{"formula": "MgO", "sg": "Fm-3m", "case": "interstitial O, charge -1, spin 1/2, about D3d symmetry", "xc": "HSE06", "remark": "this charge is never the stable one", "integrated spin density summed over all Mg sites [electrons]": -0.01, "integrated spin density summed over all O sites [electrons]": 1.01}